DFT results

ZrBa6S8 (space group No. 225) by r2SCAN (remark: doubtful) → harmonic average of the effective mass of holes over crystal directions 0.892 m_0